Computed values

## bare a-Al$_{2}$O$_{3}$, ligand transfer O* + NbF5 → O-NbF4* + F*, which hands F to a top Al atom (originally bonded to 3 O), 1.11 nm² surface cell
rev-vdW-DF2//r²SCAN+rVV10 results
remark: not checked against measurements; a ligand has nearly transferred in the adsorbed state; one patch of a glass that a learned potential made; other bonds change too
initial-state adsorption energy E$_{ads}$ (negative values indicate binding): -2.68 eV

## CuAl2 (I4/mcm), O trapped at a vacancy of Cu, O next to 4 Al
r2SCAN meta-GGA results
remark: rough, from a coarse k-mesh
relaxation volume ΔV$_{rel}$: -0.8 Å³

## loss of one H atom from adsorbed CHNH$_{2}$ to the Ru(0001) surface, leaving CNH$_{2}$* and H*
optB88-vdW//rev-vdW-DF2 results
remark: not checked against measurements
energy of reaction with all species adsorbed separately: -0.52 eV

## the gas-phase ion-pair formation e⁻ + SbOCl2 → SbOCl⁺ + Cl⁻ + e⁻
ωB97M-V//ωB97X-D3(BJ) results
remark: not checked against measurements
thermochemical onset at 0 K: 8.12 eV

## second transition state in the aqueous cleavage of the Si-H bond of Si(OSiH3)3-H (a cluster model of silicon's native oxide) by acid hydrolysis with H3O⁺, 3 further explicit waters, etchant at 1 mol/L, associative path; at this point: Si-H breaks and 2 H transfers
B3LYP-D4/C-PCM results
length of the Si–H bond to the leaving group: 1.680 Å
magnitude of the imaginary wavenumber: 810 cm^-1

## α-quartz SiO$_{2}$(0001) with 9.7 F per nm² and adsorbed HF, coverage 0.70 × 10¹⁴ cm⁻², molecular state
r²SCAN+rVV10 results
net Bader charge of the adsorbate: 0.00 e
adsorbate-induced shift of the vacuum level: 0.07 eV

## a shorted capacitor of wurtzite Al0.67Sc0.33N (0001) between Pt(111) electrodes, 8 cation planes thick, ordered alloy with zigzag chains of the rarer cation, fcc Pt strained to fit the film, single domain, with 1 N added for each outermost cation at its top interface, polarized toward the top interface
PBEsol on r²SCAN+rVV10 geometries results
remark: the same calculation in HSE06 missed its lab check
n-type SBH (polarization away from the interface): 1.45 eV
electron barrier height for polarization directed toward the interface: 1.44 eV
p-type Schottky barrier with polarisation pointing away from the interface: 1.30 eV
p-type SBH (polarization into the interface): 1.31 eV

## the gas-phase ion-pair formation e⁻ + IrCl3(OH) → IrCl3⁺ + OH⁻ + e⁻
ωB97M-V//ωB97X-D3(BJ) results
remark: not checked against measurements; a ground state's spin is unsure
thermochemical onset at 0 K: 10.26 eV

## vanadium incorporated in place of zirconium in a single 1T-ZrSe$_{2}$ layer in vacuum
HSE06 hybrid DFT results
remark: depends on the cell's size; the carrier is lower when delocalised; such values missed their lab check
(2+/1+) defect level above the top of the valence band: -0.26 eV
(2+/1+) defect level below the bottom of the conduction band: 1.47 eV
(+2/+1) charge transition level relative to the vacuum level: -6.44 eV
(1+/0) defect level above the top of the valence band: -0.24 eV
(1+/0) defect level below the bottom of the conduction band: 1.45 eV
(+1/0) charge transition level relative to the vacuum level: -6.42 eV

## α-GeTe (R3m), Mg on Ge's site, with the pure elements as reservoirs
r²SCAN+rVV10 with HSE06 band edges results
remark: not checked against measurements
energy of defect formation with the Fermi level at the gap centre: -1.61 eV
most stable charge state with the Fermi level at midgap: 0.00 e

## Si$_{3}$N$_{4}$ on polar Al$_{0.25}$Ga$_{0.75}$N surfaces, N atom (bonded to 2 Si at 1.70 to 1.71 Å with an angle of 110°; 0.0 Å from the defect's centre; 3.3 Å into the amorphous Si3N4 from the interface at the metal face (0001) of Al0.25Ga0.75N) at an N dangling bond (backed by two Si) (charge 0; spin moment 1 μB; 3.3 Å into the amorphous Si3N4 from the interface at the metal face (0001) of Al0.25Ga0.75N) in a stack
HSE06 hybrid DFT results
remark: one small model of the interface
nitrogen partial atomic charge (IAO scheme, ground state): -0.79 e

## SiHOCH$_{3}$_ads → SiOCH$_{3}$_ads + H_ads on silicon-terminated TaSi$_{2}$(10$\bar{1}$2)
RPBE//rev-vdW-DF2 results
remark: not checked against measurements; the surface itself rearranges
energy of reaction with all species adsorbed separately: -0.20 eV

## Cu(111) with adsorbed SiBr$_{4}$ and no other surface species or termination layer, coverage 1.14 × 10¹⁴ cm⁻², molecular state
r²SCAN+rVV10 results
remark: at best metastable, as a reacted form is lower in r2SCAN+rVV10
shortest bond length between an Br atom of the adsorbate and an Cu atom of the surface: 3.06 Å
largest change in Br–Si bond distance upon adsorption: 0.012 Å

## ZnInGaO4 (R3m), Zr on Ga's site
DD-RSH-CAM results
Zr–O nearest-neighbour bond length for charge +1: 1.98 Å
off-center displacement of Zr (charge state +1): 0.01 Å

## one Cr atom on suspended graphene containing a single C vacancy
HSE06+rVV10 on r²SCAN+rVV10 geometries results
remark: not checked against measurements; leaving the opening costs more
ΔE‡ for passage through the sheet, relative to the landing site: 3.40 eV

## AlCpI2 adsorbed on Al/Ir-terminated IrAl(110)
optB88-vdW//rev-vdW-DF2 results
remark: the same calculation in rev-vdW-DF2 missed its lab check on binding energies; some starts fell apart, so it may be short-lived
free energy of adsorption with harmonic vibrational contributions at 200 °C and 10 Pa: -1.87 eV
free energy of adsorption with harmonic vibrational contributions at 300 °C and 10 Pa: -1.54 eV
free energy of adsorption with harmonic vibrational contributions at 400 °C and 10 Pa: -1.22 eV

## iPrOH adsorbed on Ge(100)-(2×1), with one Cl on each dimer atom, coverage 0.78 × 10¹⁴ cm⁻², molecular state
r²SCAN+rVV10 results
shortest non-bonded adsorbate H to surface Cl distance: 2.62 Å
largest change in C–O bond distance upon adsorption: 0.018 Å

## Si (Fd-3m) doped with 1.85 at.% substitutional Sb (9.2×10²⁰ cm⁻³), neutral dopants on a regular lattice, r2SCAN cell of the dopant-free crystal, SOC off
TASK on r²SCAN geometries results
remark: the same calculation in HSE06 missed its lab check
theoretical ΔE$_{g}$ (undoped host, same electron density, jellium background): -0.021 eV
optical effective mass of the undoped host with the same number of electrons added in a jellium background: 0.352 m₀
unscreened Drude plasma energy with the dopants replaced by jellium at the same free-electron density: 1.90 eV

## aqueous [MoO3(C2H3O2)(H2O)]⁻, octahedral, singlet, ligand bound by 2 carboxyl O; ligand, in any protonation state: acetate
B3LYP-D4/C-PCM with 12 explicit outer waters results
Mo–O(ligand carboxyl) bond distance (mean): 2.309 Å
mean distance from molybdenum to its oxo oxygen atoms: 1.738 Å
average Mo–O$_{w}$ bond distance: 2.270 Å
count of donated hydrogen bonds to outer-sphere water: 2
no. of H-bonds accepted from outer H₂O: 7

## diamond cubic elemental silicon, Mo$_{i}$ diffusion, path: the lowest for long-range travel, charge 0
DFT (PBEsol) results
remark: a change of spin could lower the barrier
migration energy ΔE$_{m}$: 2.45 eV

## Co$_{2}$(CO)$_{8}$/SiH$_{4}$ thermal ALD of CoSi$_{2}$ (Co$_{2}$(CO)$_{8}$ dosed first) on Si-terminated CoSi$_{2}$(111), doses: 10 Pa for 2 s then 100 Pa for 10 s, with 5 s purges
a mean-field microkinetic model on RPBE//rev-vdW-DF2 (worse than guessing on published processes) results
remark: this model missed its lab check; growth from the precursor alone may be false; the model has no sink for the precursor's carbon, so any that stays limits growth
T$_{min}$ of the ALD window (scan range 50–400 °C): 300 °C

## amorphous ternary oxide containing indium and gallium in a mole ratio of 2 to 1, O atom (bonded to 2 In and 2 Ga; 3.40 Å from the defect) at an O vacancy holding one H (charge +1; as H on metal; the missing O was bonded to 2 In and 1 Ga; nearest metals Ga at 1.9 Å, In at 2.0 Å, In at 2.1 Å, Ga at 3.4 Å and In at 3.6 Å)
r2SCAN meta-GGA results
remark: such values missed their lab check; a learned potential made the glass
oxygen-17 quadrupolar coupling C_Q: -2.76 MHz
EFG asymmetry parameter η: 0.82

## monoclinic HfO2 (P21/c), interstitial Au, net spin 1 μB at charge 0 and 0 μB at charge -1
DD-r²SCAN + one-dimensional multiphonon theory with HSE06 coupling results
remark: one charge is never the lowest (negative U); one vibration describes it poorly; depends on where the coupling is taken; such values missed their lab check badly, and real capture can be far faster
direct nonradiative multiphonon electron capture cross section at room temperature, initial charge state 0: 7.5e-20 cm²

## gas-phase reaction Si(tBu)4 → Si(tBu)3 + tBu
PBE0-D3(BJ) results
bond dissociation energy at 298 K (as an enthalpy): 265.4 kJ/mol
reaction entropy change at 298 K, 1 bar: 257 J/(mol K)